Crystal; Case; Method; Remark; Result
Si(001)/Si₄O₅N₂ interface; Si dangling bond (backed by three Si, a model of the Pb1 centre) near the interface, 1.0 Å into the Si from interface 2, total charge +1, reaction: Si-H + H on an anion → bare Si + H2; r2SCAN + harmonic transition-state theory; "one path at one site in one model; the H2 is bound to the site; only H's modes are counted; no tunnelling; the same calculation in HSE06 missed its lab check"; "hydrogen/deuterium rate ratio of the forward reaction at 125 °C 3.0; hydrogen/deuterium rate ratio of the forward reaction at 400 °C 2.1"
an O vacancy near the interface of amorphous Al2O3 on amorphous In3GaZn2O8; 2.2 Å into the amorphous Al2O3 from interface 1, total charge +2, reaction: H in the O vacancy + H on a nearby anion → the vacancy + H2; r2SCAN + harmonic transition-state theory; "one path at one site in one model; the reactants have a lower arrangement; only H's modes are counted, with one too many at the saddle; no tunnelling; not checked against measurements"; "hydrogen/deuterium rate ratio of the forward reaction at 125 °C 1.9; hydrogen/deuterium rate ratio of the forward reaction at 400 °C 1.4"
vacant O site near the boundary between non-crystalline HfO₂ and non-crystalline InGaZn₄O₇; 0.2 Å into the amorphous HfO2 from interface 1, total charge 0, reaction: the O vacancy + H2 → 2 H on its cations; r2SCAN + harmonic transition-state theory; "one path at one site in one model; more than one step, with one saddle converged; only H's modes are counted; no tunnelling; not checked against measurements"; "hydrogen/deuterium rate ratio of the forward reaction at 125 °C 1.4; hydrogen/deuterium rate ratio of the forward reaction at 400 °C 1.5; KIE (k_H/k_D) of the reverse reaction at 125 °C 0.7; KIE (k_H/k_D) of the reverse reaction at 400 °C 0.9"
O dangling bond (backed by one Si) near the interface of SiO2 on Si0.75Ge0.25(001) strained to Si; 5.3 Å into the amorphous SiO2 from interface 1, total charge 0, reaction: O-H + H′2 → O-H′ + HH′; r2SCAN + harmonic transition-state theory; "one path at one site in one model; the reactants have a lower arrangement; only H's modes are counted; no tunnelling; the same calculation in HSE06 missed its lab check"; "hydrogen/deuterium rate ratio of the forward reaction at 125 °C 3.2; hydrogen/deuterium rate ratio of the forward reaction at 400 °C 2.6"
Si dangling bond back-bonded to two Si and one O near the Al₂O₃/Si(001) interface; 0.6 Å into the Si from interface 2, the lower (001) face of Si against Al2O3, total charge 0, reaction: Si-H → bare Si + H in a nearby bond; r2SCAN + harmonic transition-state theory; "one path at one site in one model; only H's modes are counted; no tunnelling; the same calculation in HSE06 missed its lab check"; "hydrogen/deuterium rate ratio of the forward reaction at 125 °C 1.9; hydrogen/deuterium rate ratio of the forward reaction at 400 °C 1.6; KIE (k_H/k_D) of the reverse reaction at 125 °C 1.7; KIE (k_H/k_D) of the reverse reaction at 400 °C 1.5"
an O vacancy near the interface of amorphous SiO2 on amorphous InGaZnO4; 2.2 Å into the amorphous InGaZnO4 from interface 2, total charge +2, reaction: H in the O vacancy + H on a nearby anion → the vacancy + H2; r2SCAN + harmonic transition-state theory; "one path at one site in one model; the reactants have a lower arrangement; only H's modes are counted; no tunnelling; not checked against measurements"; "hydrogen/deuterium rate ratio of the forward reaction at 125 °C 2.2; hydrogen/deuterium rate ratio of the forward reaction at 400 °C 1.7"
Si dangling bond with two Si and one O back bonds near the interface of Si(001) with a HfO₂/SiO₂ stack; 0.5 Å into the Si from interface 4, the lower (001) face of Si against SiO2, total charge 0, reaction: among the atoms of Si-H + HF, a step that breaks Si-H, O-H and Hf-F and forms Si-F, Hf-H and H-H; r2SCAN + harmonic transition-state theory; "one path at one site in one model; a more direct path may be much lower; the start differs between HSE06 and r2SCAN; only H's modes are counted; no tunnelling; not checked against measurements"; "hydrogen/deuterium rate ratio of the forward reaction at 125 °C 3.3; hydrogen/deuterium rate ratio of the forward reaction at 400 °C 2.2"
ordinary Ga–O bond in the vicinity of the interface of amorphous HfO₂ on amorphous InGa₃Zn₂O₈; 2.2 Å into the amorphous InGa3Zn2O8 from interface 1, total charge 0, reaction: Ga-O + H2 → Ga-H + H-O; r2SCAN + harmonic transition-state theory; "one path at one site in one model; the bonds that change differ from those named; only H's modes are counted; no tunnelling; not checked against measurements"; "hydrogen/deuterium rate ratio of the forward reaction at 125 °C 2.4; hydrogen/deuterium rate ratio of the forward reaction at 400 °C 2.1; KIE (k_H/k_D) of the reverse reaction at 125 °C 3.7; KIE (k_H/k_D) of the reverse reaction at 400 °C 2.2"
Si dangling bond back-bonded to two Si and one O near the SiO₂/Si(001) interface; 1.2 Å into the Si from interface 1, total charge 0, reaction: Si-H → bare Si + H in a nearby bond; r2SCAN + harmonic transition-state theory; "one path at one site in one model; only H's modes are counted; no tunnelling; the same calculation in HSE06 missed its lab check"; "hydrogen/deuterium rate ratio of the forward reaction at 125 °C 1.9; hydrogen/deuterium rate ratio of the forward reaction at 400 °C 1.6; KIE (k_H/k_D) of the reverse reaction at 125 °C 1.7; KIE (k_H/k_D) of the reverse reaction at 400 °C 1.5"
an O vacancy near the interface of SiO2 on the polar faces of 4H-SiC; 0.4 Å into the amorphous SiO2 from interface 2, the C face, (000-1), of 4H-SiC against SiO2, total charge 0, reaction: Si-C + H2 → Si-H + H-C; r2SCAN + harmonic transition-state theory; "one path at one site in one model; only H's modes are counted; no tunnelling; not checked against measurements"; "hydrogen/deuterium rate ratio of the forward reaction at 125 °C 1.7; hydrogen/deuterium rate ratio of the forward reaction at 400 °C 1.8; KIE (k_H/k_D) of the reverse reaction at 125 °C 3.0; KIE (k_H/k_D) of the reverse reaction at 400 °C 2.0"
ordinary Al–O bond in the vicinity of the interface of amorphous Al₂O₃ on amorphous InGa₃Zn₂O₈; 1.9 Å into the amorphous Al2O3 from interface 1, total charge 0, reaction: Al-O + H2 → Al-H + H-O; r2SCAN + harmonic transition-state theory; "one path at one site in one model; the bonds that change differ from those named; only H's modes are counted, with one too many at the saddle; no tunnelling; not checked against measurements"; "hydrogen/deuterium rate ratio of the forward reaction at 125 °C 2.0; hydrogen/deuterium rate ratio of the forward reaction at 400 °C 1.6"
N dangling bond (backed by three Ga) near the interface of Si₃N₄ on the polar faces of GaN; 0.9 Å into the GaN from interface 2, the N face, (000-1), of GaN against Si3N4, total charge 0, reaction: N-H → bare N + H on a nearby anion; r2SCAN + harmonic transition-state theory; "one path at one site in one model; only H's modes are counted; no tunnelling; not checked against measurements"; "hydrogen/deuterium rate ratio of the forward reaction at 125 °C 3.8; hydrogen/deuterium rate ratio of the forward reaction at 400 °C 2.3; KIE (k_H/k_D) of the reverse reaction at 125 °C 3.5; KIE (k_H/k_D) of the reverse reaction at 400 °C 2.2"